Simulation summary

crystal & space group & theory & effective density of states in the valence band at 300 K [cm⁻³] & splitting between the top valence band and the next same-spin band [eV] & E$_{VBM}$ − E$_{VBM}$(opposite spin) [eV] \\
\hline
Li$_5$VO$_4$F & Cc & r²SCAN+U & 1.6e+21 & 0.00 & 2.63 \\
K3Yb(PO4)2 & C2/m & r2SCAN & 1.6e+20 & 0.07 & 0.23 \\
Li$_5$CrBr$_8$ & Cmmm & r²SCAN+U & 2.4e+20 & 0.00 & 0.03 \\
Pb$_4$CmF$_{11}$ & R3m & r2SCAN & 5.2e+20 & 0.08 & 0.21 \\
MnRhSnO$_6$ & P4$_2$nm & r²SCAN+U & 4.4e+20 & 0.00 & 0.30 \\
C$_6$H$_{10}$Cl$_4$CuN$_8$ & P2$_1$/c & r²SCAN+rVV10 & 5.4e+19 & 0.20 & 0.38 \\
CuCrV$_4$O$_{12}$ & C2 & r²SCAN+U & 8.2e+20 & 0.40 & 0.11 \\
Ca$_2$Mo$_3$O$_8$ & P$\bar{1}$ & r²SCAN+U & 2.4e+20 & 0.07 & 0.19 \\
RbUBr$_4$ & C2/c & r²SCAN+U & 4.2e+19 & 0.15 & 1.63 \\
CsCuCo$_2$Cl$_8$ & R$\bar{3}$ & r²SCAN+U+rVV10 & 2.4e+20 & 0.00 & 0.13 \\
Cs2RhCl6 & Fm-3m & r²SCAN+rVV10 & 3e+20 & 0.07 & 0.25 \\
Rb$_4$YNp$_3$S$_8$ & R$\bar{3}$m & r²SCAN+rVV10 & 7e+19 & 0.00 & 2.18 \\
TlIn$_2$NpI$_6$ & R3 & r²SCAN+rVV10 & 6.6e+19 & 0.01 & 0.24 \\
Ba$_3$Cu$_3$Sc$_4$O$_{12}$ & I4/mcm & r2SCAN & 1.1e+20 & 0.00 & 0.90 \\
Li$_3$MnNbO$_6$ & C2 & r²SCAN+U & 1.5e+20 & 0.14 & 0.31 \\
K$_3$Pu$_3$GeS$_8$ & R$\bar{3}$m & r²SCAN+rVV10 & 8.6e+20 & 0.03 & 0.04 \\